Computed values

Task: estimate the RPBE result for a single Ir adatom on bare CoSi2(111), ending in a Si-Co-Si trilayer (any adsorbate–surface reaction included) (remark: the same calculation in r2SCAN+rVV10 missed its lab check; it reacts with the surface, and a lower structure may well be missing).
Answer: adatom binding energy Eb, free-atom reference (positive = bound) 6.94 eV

Q: What does RPBE give for the 64° (7 -5 10)/(3 -1 22) asymmetric grain boundary in C11b MoSi2 (remark: not checked against measurements)?
A: The grain boundary energy per unit area is 2.1 J/m^2.

Q: What does r2SCAN give for O_i in intermetallic Ru2Al3 in I4/mmm, tetragonal (lowest-energy site, O coordinated by 3 Al and 1 Ru)?
A: The shortest O-Al interatomic distance is 1.74 Å, the shortest O-Ru interatomic distance is 2.04 Å and the distance from O to the nearest ideal Al lattice site is 1.41 Å.

Q: What does r2SCAN+rVV10 give for the removal of one surface atom as AlF3(g) on rearranged configuration of F-bearing a-Al2O3 after F-for-O substitution (0.9 O nm⁻², 2 F per O) (surface unit cell of 1.11 nm²) (remark: not checked against measurements; an upper bound; one patch of a glass that a learned potential made)?
A: The minimum removal energy over the sites sampled, any ligands coming from the surface is 4.04 eV.

Q: What does r2SCAN-D4//PBE0-D3(BJ) give for the gas-phase reaction Al(iPr-amd)Cl2 → AlHCl2 + CH3CH(CH3)NC(CH3)NC(CH3)CH3 (iPr-amd: N,N'-diisopropylacetamidinate) (remark: not checked against measurements)?
A: The ΔH_298K of reaction is 314.2 kJ/mol.

Q: What does r2SCAN + T-matrix and Boltzmann transport give for La_In in zinc-blende indium(III) phosphide in F-43m, cubic (charge q = 0, n_def = 1×10²⁰ cm⁻³) (remark: this method missed its lab check)?
A: The average inverse relaxation time for phonon-defect scattering at 0.5 THz is 0.36 ns⁻¹, the average inverse relaxation time for phonon-defect scattering at 1 THz is 28 ns⁻¹, the average inverse relaxation time for phonon-defect scattering at 1.5 THz is 88 ns⁻¹, the average inverse relaxation time for phonon-defect scattering at 2 THz is 56 ns⁻¹ and the average inverse relaxation time for phonon-defect scattering at 3 THz is 28 ns⁻¹.

Task: estimate the r2SCAN result for the C_Si-N_C associate in 4H-carborundum in P63mc, hexagonal (4H polytype, charge +1, Cs symmetry, atom: the defect's C, with 3 C as neighbours).
Answer: Einstein wavenumber ν̃_E in the stiffest direction with the remaining atoms held fixed 829 cm-1, Einstein wavenumber along the intermediate principal axis (all other atoms fixed) 823 cm-1 and Einstein wavenumber along the softest principal axis (all other atoms fixed) 648 cm-1

Task: estimate the B3LYP-D4/C-PCM with no outer waters result for aqueous-phase [Cd(H2PO4)(H2O)5]+ (octahedral, singlet, ligand bound by 1 phosphoryl O, protonated at phosphoryl O ×2; ligand, in any protonation state: phosphate).
Answer: length of the O–H bond to the most positive H atom 0.973 Å, vibrational ZPE 420.2 kJ/mol and CN(Cd) 6

Q: What does HSE06-D3(BJ)//r2SCAN+rVV10 give for the reaction CoCp(CO)2 → Co(C5H5)(CO)* + CO (CoCp(CO)2 = dicarbonyl(cyclopentadienyl)cobalt) on methyl-terminated amorphous SiO2 with residual OH (2.8 Si-CH3 and 1.4 OH per nm²), a model of SiOCH (1.45 nm² surface unit cell) (remark: r2SCAN+rVV10 missed its lab check on barriers; one patch of a glass that a learned potential made; the slab may have a lower form)?
A: The activation energy Ea referenced to the adsorbed state is 1.90 eV and the apparent activation energy relative to the separated reactants is 1.08 eV.

Task: estimate the DD-RSH-CAM result for As_i in 2H-aluminium nitride (remark: the guest may have taken a host atom's site; this charge state isn't settled).
Answer: distance between As and its nearest neighbor N in the +5 charge state 1.75 Å and distance between As and its nearest neighbor Al in the -3 charge state 2.15 Å

Task: estimate the r2SCAN result for Si_i in zirconium disilicide (ZrSi2) in Cmcm, orthorhombic (remark: not checked against measurements).
Answer: activation volume of migration along the c axis 3.6 Å3, harmonic TST attempt frequency (Vineyard) for hops along c 7.9 THz and modulus of the saddle-point imaginary phonon frequency for c-axis migration 4.5 THz

Task: estimate the r2SCAN result for a freestanding [110]-oriented nanowire, 0.61 nm in diameter, of nickel monoaluminide (NiAl) in Pm-3m, cubic (10 atoms/cell, cell formula Al5Ni5) (remark: this method missed its lab check on elements' work functions; magnetic here, unlike the bulk, perhaps spuriously).
Answer: electron work function 4.30 eV